Simulation summary

## La4ZnAg2In (R-3m)
PET-MAD-S 1.6 (machine-learned potential) results
C44: 11.70 GPa
polycrystalline Poisson's ratio ν (Hill average): 0.383
longitudinal sound velocity vl (polycrystalline): 3.073 km/s
polycrystalline transverse sound velocity: 1.339 km/s
elastic Debye temperature θD: 148.4 K

## Ni5Pd (P4/mmm)
PET-OMat-S (machine-learned potential) results
C44: 117.7 GPa
polycrystalline Poisson's ratio ν (Hill average): 0.315
longitudinal sound velocity vl (polycrystalline): 5.648 km/s
polycrystalline transverse sound velocity: 2.933 km/s
elastic Debye temperature θD: 431.8 K

## ZrTiNi2Si2 (P-4m2)
SevenNet-l3i5 (machine-learned potential) results
C44: 40.59 GPa
polycrystalline Poisson's ratio ν (Hill average): 0.369
longitudinal sound velocity vl (polycrystalline): 6.321 km/s
polycrystalline transverse sound velocity: 2.882 km/s
elastic Debye temperature θD: 388.1 K

## Sc2PdCu (Fm-3m)
HISS results
C44: 40.06 GPa
polycrystalline Poisson's ratio ν (Hill average): 0.333
longitudinal sound velocity vl (polycrystalline): 5.076 km/s
polycrystalline transverse sound velocity: 2.542 km/s
elastic Debye temperature θD: 325.5 K

## Mn4FePtNi4 (P4mm)
MACE-MPA-0 (machine-learned potential) results
C44: 122.8 GPa
polycrystalline Poisson's ratio ν (Hill average): 0.364
longitudinal sound velocity vl (polycrystalline): 4.588 km/s
polycrystalline transverse sound velocity: 2.122 km/s
elastic Debye temperature θD: 304.7 K

## ZnInAsSe (R3m)
GGA-PBEsol results
C44: 22.88 GPa
median photon energy of the optical transitions: 3.422 eV
polycrystalline Poisson's ratio ν (Hill average): 0.303
longitudinal sound velocity vl (polycrystalline): 4.121 km/s
polycrystalline transverse sound velocity: 2.190 km/s
elastic Debye temperature θD: 247.5 K

## La3SeO3 (R-3)
SevenNet-l3i5 (machine-learned potential) results
C44: 36.63 GPa
polycrystalline Poisson's ratio ν (Hill average): 0.299
longitudinal sound velocity vl (polycrystalline): 4.665 km/s
polycrystalline transverse sound velocity: 2.499 km/s
elastic Debye temperature θD: 293.7 K

## NaSnAs (P6_3mc)
PET-MAD-S 1.6 (machine-learned potential) results
C44: 19.65 GPa
polycrystalline Poisson's ratio ν (Hill average): 0.237
longitudinal sound velocity vl (polycrystalline): 3.698 km/s
polycrystalline transverse sound velocity: 2.170 km/s
elastic Debye temperature θD: 239.0 K

## TiPt2S3Se3 (P3m1), at the lattice parameters of HfPt2S3Se3
rVV10 results
C44: 16.03 GPa
polycrystalline Poisson's ratio ν (Hill average): 0.220

## H4MnBi3NS6 (R3)
PET-OMat-S (machine-learned potential) results
C44: 16.67 GPa
polycrystalline Poisson's ratio ν (Hill average): 0.316
longitudinal sound velocity vl (polycrystalline): 2.773 km/s
polycrystalline transverse sound velocity: 1.437 km/s
elastic Debye temperature θD: 176.3 K

## ordered Cd0.5Mg0.5O (I-42d)
SevenNet-0 (machine-learned potential) results
C44: 50.58 GPa
polycrystalline Poisson's ratio ν (Hill average): 0.362
longitudinal sound velocity vl (polycrystalline): 5.472 km/s
polycrystalline transverse sound velocity: 2.546 km/s
elastic Debye temperature θD: 350.1 K

## Ba2Ag4InGe3 (P-4m2)
PET-OMAD-S (machine-learned potential) results
C44: 31.83 GPa
polycrystalline Poisson's ratio ν (Hill average): 0.323
longitudinal sound velocity vl (polycrystalline): 3.522 km/s
polycrystalline transverse sound velocity: 1.802 km/s
elastic Debye temperature θD: 211.2 K